Task: estimate the r²SCAN+rVV10 shifted to the HSE06 gap result for AsBa4BiBr2 (P2/m).
Answer: refractive index at 589 nm (along b) 2.69, refractive index at 589 nm (at 7° from a) 2.88 and refractive index at 589 nm (nearly perpendicular to the ab plane) 2.98

Task: estimate the r²SCAN+rVV10 shifted to the HSE06 gap result for BiCdI (P21/m).
Answer: refractive index at 589 nm (at 26° from a) 3.35, refractive index at 589 nm (along b) 4.51 and refractive index at 589 nm (at 13° from c) 4.31

Task: estimate the r²SCAN shifted to the HSE06 gap result for CaIn2O8Si2 (P21/c).
Answer: refractive index at 589 nm (at 12° from a) 1.66, refractive index at 589 nm (at 12° from c) 1.68 and refractive index at 589 nm (along b) 1.70

Q: What does r²SCAN shifted to the HSE06 gap give for GaO3Rb3 (C2/m)?
A: The refractive index at 589 nm (at 38° from c) is 1.70, the refractive index at 589 nm (along b) is 1.73 and the refractive index at 589 nm (at 52° from a) is 1.74.

Task: estimate the r²SCAN+rVV10 shifted to the HSE06 gap result for C12H12N2S2 (P21/c).
Answer: refractive index at 589 nm (at 33° from c) 1.76, refractive index at 589 nm (along b) 1.91 and refractive index at 589 nm (at 10° from a) 2.24

Task: estimate the r²SCAN+rVV10 shifted to the HSE06 gap result for Cl4NaTl (I41/a).
Answer: refractive index at 589 nm (across c) 1.99 and refractive index at 589 nm (along c) 1.90

Task: estimate the r²SCAN+rVV10 shifted to the HSE06 gap result for In2Se2Te (I41md).
Answer: refractive index at 589 nm (across c) 2.78 and refractive index at 589 nm (along c) 2.76

Task: estimate the r²SCAN shifted to the HSE06 gap result for La7VO7Se5 (Cmcm).
Answer: refractive index at 589 nm (along a) 2.46, refractive index at 589 nm (along b) 2.32 and refractive index at 589 nm (along c) 2.35

Q: What does r²SCAN+U shifted to the HSE06 gap give for trivanadium pentoxide (P-1)?
A: The refractive index at 589 nm (at 22° from b) is 3.02, the refractive index at 589 nm (at 29° from c) is 3.13 and the refractive index at 589 nm (at 57° from a) is 3.74.

Task: estimate the r²SCAN+rVV10 shifted to the HSE06 gap result for Ca4NSbTe (Cmcm).
Answer: refractive index at 589 nm (along a) 3.05, refractive index at 589 nm (along b) 2.94 and refractive index at 589 nm (along c) 3.04

Q: What does r²SCAN+U shifted to the HSE06 gap give for CeCl3Gd (C2/m)?
A: The refractive index at 589 nm (nearly perpendicular to the bc plane) is 1.70, the refractive index at 589 nm (at 9° from c) is 2.12 and the refractive index at 589 nm (at 5° from b) is 3.12.

Q: What does r²SCAN+rVV10 shifted to the HSE06 gap give for Ba6Bi2NSb (P21/c)?
A: The refractive index at 589 nm (at 20° from c) is 3.53, the refractive index at 589 nm (along b) is 3.89 and the refractive index at 589 nm (at 55° from a) is 3.77.

Task: estimate the r²SCAN+rVV10 shifted to the HSE06 gap result for In2ThBr6 (C2/c).
Answer: refractive index at 589 nm (at 28° from c) 2.30, refractive index at 589 nm (at 25° from a) 2.35 and refractive index at 589 nm (along b) 2.35

Task: estimate the r²SCAN+rVV10 shifted to the HSE06 gap result for C10H16CaCuO10 (P-1).
Answer: refractive index at 589 nm (perpendicular to the bc plane) 1.50, refractive index at 589 nm (at 39° from c) 1.61 and refractive index at 589 nm (at 50° from b) 1.70

Task: estimate the r²SCAN+rVV10 shifted to the HSE06 gap result for BrCl2CsEu (P4/mbm).
Answer: refractive index at 589 nm (across c) 1.71 and refractive index at 589 nm (along c) 1.74

Q: What does r²SCAN shifted to the HSE06 gap + SOC give for Bi2Cs3Sc (Ibam)?
A: The refractive index at 589 nm (along a) is 3.00, the refractive index at 589 nm (along b) is 2.78 and the refractive index at 589 nm (along c) is 2.82.